First-principles data

- AlGa3Zn3 (R-3): DFT (r2SCAN) heat of formation 0.09 eV per atom